DFT results

Q: What does r²SCAN+rVV10 give for double-layer MoSSe with AbA BcB stacking order and S-terminated outer surfaces (planes S, Mo, Se, Se, Mo, S) (out-of-plane pressure of 1 GPa, stacking labeled bottom to top, anions in uppercase) (remark: not checked against measurements)?
A: The interlayer charge transfer (electrons moved from the lower to the upper layer) is 1.47 ×10¹² cm⁻².